Ni grain-boundary diffusion in fcc Cu along the Σ5 (210)[001] symmetric tilt boundary by DFT-PBEsol (remark: the same calculation in r2SCAN missed its lab check) => Ni–V pair migration energy along [1-20] (Cu sites) 0.49 eV, migration activation energy E<sub>m</sub> of interstitial(cy) Ni parallel to [001] 0.68 eV, migration activation energy E<sub>m</sub> of interstitial(cy) Ni parallel to [1-20] 1.00 eV